## wurtzite AlN [P63mc], Hf on Al's site next to Y on Al's site, charge 0, spin 1/2, about C1 symmetry, nucleus: Al with 4 N at 1.88 to 1.89 Å, 5.31 Å from the atom with the most spin
HSE06 results
²⁷Al nuclear quadrupole coupling constant (NQCC): 1.75 MHz
EFG asymmetry parameter η: 0.55
local spin population from Voronoi analysis: 0.006 electrons
Ns↑ − Ns↓ in the atom's PAW sphere: 0.002 electrons
PAW-sphere p spin population of the atom: 0.002 electrons